Computed values

Crystal  Symmetry  Case  Method  Remark  Highest power factor over relaxation time (300 K) [×10¹⁰ W/(m K² s)]  Highest power factor over relaxation time (600 K) [×10¹⁰ W/(m K² s)]  Highest power factor over relaxation time (900 K) [×10¹⁰ W/(m K² s)]
HgSrO2  R-3m, no. 166  p-type conduction  r2SCAN with spin–orbit coupling  -  17  48  68
BaBe2B2O6  Fddd, no. 70  p-type conduction  r2SCAN with spin–orbit coupling  -  13  28  31
Zn2SnSiAs4  I-42m  electrons  r2SCAN with spin–orbit coupling  The undoped crystal's own electrons and holes change the coefficient by 10 μV/K or more up to 10¹⁸ per cm³ at 600 K and up to 10¹⁹ at 900 K, and the second set's often at heavier doping and lower temperature too. Those values hang on the gap, and on giving electrons and holes the same relaxation time. r2SCAN usually makes a gap too narrow. HSE06 gives these bands a gap of 0.69 eV  4.4  17  38
CsLi2O3H3  P21/m, no. 11  electron carriers  r2SCAN with spin–orbit coupling  -  3.0  8.1  14